Calculated properties

Ge1 Na4 O4 [P-1, No. 2], Sb atom occupying a Ge lattice site (Sb_Ge), under the most favorable growth conditions for the defect by r²SCAN with HSE06 band edges => formation energy E_f of the defect with charge +1 for a Fermi level at the top of the valence band -2.11 eV, formation energy E_f of the defect with charge 0 for a Fermi level at the top of the valence band 1.13 eV, formation energy E_f of the defect with charge -1 for a Fermi level at the top of the valence band 4.54 eV
thallium neptunium iodide (TlNpI6) [C2/m, No. 12] by r²SCAN+rVV10 => mean net atomic charge of Tl from Bader analysis 0.63 e, mean net atomic charge of Np from Bader analysis 1.85 e, mean net atomic charge of I from Bader analysis -0.41 e